According to HISS, an N vacancy with added 2 H near the interface of Si3N4 on the polar faces of Al0.25Ga0.75N (1.4 Å into the Al0.25Ga0.75N from interface 1, the metal face, (0001), of Al0.25Ga0.75N against Si3N4) (remark: one site in one model; a metastable level in HSE06; its depth differs with its charge; the same calculation in HSE06 missed its lab check) has an E$_t$ − E$_v$ (+1/0), Al$_{0.25}$Ga$_{0.75}$N of 4.27 eV and an E$_t$ − E$_v$ (0/-1), Al$_{0.25}$Ga$_{0.75}$N of 3.86 eV.

At the PBEsol ΔSCF on r2SCAN+rVV10 geometries level, a Si atom (in C2H7NSi; bonded to H and N, and to 2 O of the surface) of the adsorbed product of the step O-H* + O-SiH(NMe2)2* → (O)2SiH(NMe2)* + HNMe2 (earlier: SiH(NMe2)3 binds at O-H and loses NMe2 as HNMe2) on α-Al$_2$O$_3$ (0001) (hydroxylated, bridging OH: 15.3 nm⁻²) (coverage 0.73 per nm²) (remark: not checked against measurements; the product may have lower forms) shows a Si 2p3/2 XPS binding-energy shift relative to Si bonded to H and 3 N in SiH(NMe2)3 vapour of -0.60 eV.

At the binary-encounter-Bethe (BEB) theory on Hartree-Fock orbitals with an ωB97M-V threshold level, gaseous Ni(OH)(iPr-amd) (name: (N,N'-diisopropylacetamidinato)(hydroxo)nickel) (remark: not checked against measurements) shows a total electron ionization cross section at 8 eV of 0.0802 Å², a total electron ionization cross section at 10 eV of 0.478 Å², a total electron ionization cross section at 12 eV of 0.940 Å², a total electron ionization cross section at 15 eV of 2.84 Å², a total electron ionization cross section at 20 eV of 8.22 Å² and a total electron ionization cross section at 30 eV of 16.9 Å².

At the TASK level, interstitial H near the interface of nitrided SiO2 on 4H-SiC(11-20) (2.1 Å into the amorphous SiO2 from interface 1, bonded to 1 N at charge +1, bonded to 1 Si at charge -1) (remark: one site in one model; its depth differs with its charge; the same calculation in HSE06 missed its lab check) shows a trap energy E$_T$ − E$_V$ for the +1/-1 transition, with E$_V$ of 4H-SiC of 2.28 eV.